Within r²SCAN, ErPdIn(11-21) [P-62m, hexagonal] is found to have a γ_surf of 1.17 J/m^2.
Li3FeF6(10-10) [R-3, rhombohedral] was studied in r²SCAN, where its γ_surf equals 0.46 J/m^2.
Within r²SCAN, Zr10NiSnSb4(1 1 2) [I422, tetragonal] (NSP calculation) is found to have a γ_surf of 1.59 J/m^2.
Within r²SCAN, CsCl-type ScAl(1 1 0) is found to have a γ_surf of 1.31 J/m^2.